First-principles data

r2SCAN+rVV10 run on WZ AlAs(21-30) surface finished: surface energy σ = 0.91 J m-2
r²SCAN run on GaZnZr6(1 1 2) surface [P4/mmm, tetragonal] finished: surface energy σ = 1.75 J m-2